* polar Pca2_1 Hf<sub>0.5</sub>Zr<sub>0.5</sub>O<sub>2</sub>(001) slab between the (110) faces of two molybdenum electrodes shorted together, 8 cation monolayers of ordered alloy, misfit taken up by straining the bcc Mo, abrupt interfaces, no domain walls, 1/2 ML of O added at the top interface (ML = one per outermost cation), upward polarization referred to cubic fluorite: RPBE on r2SCAN+rVV10 geometries (remark: not checked against measurements) change in electron barrier height at the top interface relative to the stoichiometric interface 0.05 eV
* a shorted capacitor of tetragonal (P4mm) BaTiO3 (001) between Pt(001) electrodes, 17 cation planes thick, ending in TiO2, fcc Pt strained to fit the film, abrupt single-domain model, with Hf in place of all the outermost cations at its top interface, polarized toward the top interface, reached by spontaneous reversal from the opposite polarity: RPBE on r2SCAN+rVV10 geometries (remark: not checked against measurements; carriers spilled into the film in r2SCAN+rVV10, so barriers and fields reflect a pinned band edge, not the interface in the reference capacitor) shift of the top interface's electron barrier from the stoichiometric interface's (with the stoichiometric capacitor polarized the opposite way) 0.17 eV